Compound  Symmetry  System  Method  Remark  Workfunction [eV]
Ga5YLa4  P4/mmm, No. 123  (101) face, 3.6 Å thick film  PBEsol  -  3.2
Sn2ZnSr  P2_1/m, No. 11  (010) face, 4.5 Å thick film  r2SCAN+SOC  -  4.1
PdTa3  Cmmm, No. 65  (100) face, 3.4 Å thick film  r2SCAN  -  4.3
Ga2Ba3  C2/c, No. 15  (110) face, 18.4 Å thick film  HSE06  -  2.2
Al2Ni  -  (100) slab, around 13 Å thick, {111} surface in the parent cubic setting  LDA  -  4.6
RuMo2V3  P4/mmm, No. 123  (110) face, 8.5 Å thick film  r2SCAN+SOC  -  4.6
MgSc2B6  P6/mmm  (10-10) surface, 18.6 Å film  PBEsol  -  3.8
AgHf  -  (001) slab, with a thickness of about 13 Å  PBEsol+SOC  -  4.3
PtAg3  Pm-3m  (311) surface, 4.8 Å film  HSE06  doubtful  4.3
Cu4Pt  I4/m, No. 87  (001) face, 5.5 Å thick film  HSE06  doubtful: the k-mesh, or the interpolation on it, may be too coarse  4.8
Ba2In6Sn  P-3m1  (10-10) surface, 11.7 Å film  r2SCAN+SOC  -  3.0
CaC2-type yttrium dicarbide  -  (001) face, 9.2 Å thick film  PBEsol  -  4.5